| Compound | Symmetry | System | Theory | Remark | Result | experiment |
|---|---|---|---|---|---|---|
| Cd2Ge3O8 | #12 | - | DFT-PBEsol | doubtful | hole mass (harmonic mean over directions) 1.848 m_e | - |
| Mo4SeTe7 | #156 | - | r2SCAN+rVV10 | - | volume 25 Å³ per atom | - |
| CoRhBr6 | #148 | - | DFT-r2SCAN | - | density 5.444 g/cm³; mean distance to the nearest neighbour 2.504 Å; lattice constant a 6.338 Å; lattice constant c 16.87 Å; mean distance from the Br site to its 2 nearest neighbours 2.526 Å | - |
| MgGeS2 | #123 | - | SCAN+rVV10 | - | formation energy -1.0 eV per atom | - |
| As4S3 | R-3m | - | HSE06+D3(BJ) | - | calculated band gap 0.3 eV | - |
| Pb3Cd2S5 | #12 | - | N12 | - | hole mass (harmonic mean over directions) 0.325 m_e | - |
| PdPt5 | C2/m | at 2.5 GPa | SG4 | - | volume 15 Å³ per atom | - |
| TaCo2 | #227 | lattice fixed to that of PuCo2 | DFT-PBEsol | - | lowest optical phonon at the zone centre (negative if imaginary) -64.76 cm⁻¹ | - |
| NpSb | #123 | - | DFT-PBEsol | - | lattice constant a 3.951 Å; lattice constant c 3.093 Å; density 12.34 g/cm³; mean distance to the nearest neighbour 3.093 Å | - |
| zinc-blende InP | F-43m | +2.25% shear strain between [001] and [110] | GLLB-SC | - | electron effective mass 0.08 electron masses | unstrained InP (F-43m): electron mass 0.077 m_e (conductivity) |
| MnCu4ZnAlGa | #123 | - | MACE-MPA-0 (machine-learned potential) | without LO-TO splitting | highest zone-center phonon 279 cm⁻¹ | - |
| LaFCl2 | #160 | - | r2SCAN+D3(BJ) | doubtful: two programs disagree under rev-vdW-DF2 | calculated smallest direct gap 4.845 eV | - |